Calculations on the neutral Pd_i defect in PbPdF4 (space group I4/mcm) (relative to the pure elements, supercell of 24 atoms) with DFT-LDA yield a formation energy of 2.40 eV.

With vdW-DF-cx, we obtain for the neutral As_Sc defect in CaScAsO (space group Pmma) (relative to the pure elements, supercell of 32 atoms) (remark: doubtful: it includes the strain energy of another functional's geometry) a formation energy of 4.90 eV.